interstitial H in amorphous In-Sn-Zn oxide (In:Sn:Zn = 1:1:1) by HSE06 (remark: a learned potential made the glass; not checked against measurements; the RPA puts such levels lower in energy) -> standard deviation over samples of the transition level (+1/-1, between each charge's most stable site, counting only the hydride at -1) 0.14 eV